First-principles data

With r²SCAN, we obtain for ScZrRuGa (space group P4mm) a D(E) averaged from about 0.4 eV below to about 0.4 eV above EF of 0.356 states/eV per atom. With GAM, we obtain for orthorhombic GaCu2AgS4 (space group No. 31) a D(E) averaged from about 0.4 eV below to about 0.4 eV above EF of 0.715 states/eV per atom. Calculations on hexagonal ZnHf5Sb3 (space group No. 193) with HSE yield a D(E) averaged from about 0.4 eV below to about 0.4 eV above EF of 0.364 states/eV per atom. With HLE17, we obtain for orthorhombic Au2ZrMg3 (space group No. 26) a D(E) averaged from about 0.4 eV below to about 0.4 eV above EF of 0.539 states/eV per atom. With r²SCAN+SOC, we obtain for neutral Sn_Pd (next to 3 Sn and 6 Y) in trigonal SnPdY (space group No. 157) (simulation box of 27 atoms) a D(E) averaged from about 0.4 eV below to about 0.4 eV above EF of 0.377 states/eV per atom. With OFR2, we obtain for Sb_Ag in tetragonal AgTi2 (space group No. 139) (1/9 substitution) a D(E) averaged from about 0.4 eV below to about 0.4 eV above EF of 0.887 states/eV per atom. Calculations on monoclinic SnPtNiLa2 (space group No. 6) with TM yield a D(E) averaged from about 0.4 eV below to about 0.4 eV above EF of 0.718 states/eV per atom. With DFT-LDA, we obtain for orthorhombic Cu3PtY2La2 (space group No. 25) a D(E) averaged from about 0.4 eV below to about 0.4 eV above EF of 0.884 states/eV per atom. With v2-sregTM, we obtain for neutral V_Co (8-fold site) in monoclinic NiCo2Fe5 (space group No. 6) (simulation box of 32 atoms) a D(E) averaged from about 0.4 eV below to about 0.4 eV above EF of 0.767 states/eV per atom, a spin polarization P close to the Fermi level of -54.11 %, a total spin magnetic moment of the cell of 68.26 μ_B and a highest spin moment of any atom of 2.735 μ_B. Calculations on Mn3ZnC2 (space group P63/mmc) with r²SCAN+rVV10 yield a D(E) averaged from about 0.4 eV below to about 0.4 eV above EF of 0.420 states/eV per atom, a spin polarization P close to the Fermi level of -27.22 % and a highest spin moment of any atom of 2.714 μ_B. With HSE, we obtain for S_B in orthorhombic Ti4BN2 (space group No. 63) (1/6 substitution) a D(E) averaged from about 0.4 eV below to about 0.4 eV above EF of 0.285 states/eV per atom. With GGA-PBEsol, we obtain for a neutral Mo vacancy (site 1 of 5) in WMo5Ir4Pt2 (space group Pmm2) (48-atom cell) a D(E) averaged from about 0.4 eV below to about 0.4 eV above EF of 0.708 states/eV per atom.